* a-InGaZnO4 (cooling rate 270 K/ps), O atom (bonded to 3 In and 1 Zn; 3.88 Å from the defect) at interstitial H (charge +1; as a hydroxyl; nearest metals Zn at 2.3 Å, In at 2.6 Å, Ga at 2.6 Å, Zn at 2.7 Å and In at 3.0 Å): DFT (r2SCAN) (remark: not checked against measurements; a learned potential made the glass; without the cell's charged background, about 0.2 eV higher per unit of positive charge; with the core hole its sign may differ) initial-state O 1s binding-energy shift (relative to its element's mean in the defect-free film) 0.38 eV, initial-state O 1s binding-energy shift (relative to the same atom without the defect) 0.15 eV